Calculated properties

interstitial oxygen close to the interface of m-HfO2(001) with amorphous SiO2, amorphous SiO2 layer, 5.5 Å away from interface 1, bonded to 1 oxygen when the charge is +2 and to 2 silicon when it is -2 by HSE (remark: one site in one model; a metastable level; includes a wider rearrangement of the stack; the defect moves or rebonds away from this site; its depth differs with its charge; this method missed its lab check) -> (0/-1) charge transition level above the VBM of amorphous SiO2 3.98 eV, separation between the amorphous SiO2 conduction-band edge and the 0/-1 trap level, EC − Et 3.49 eV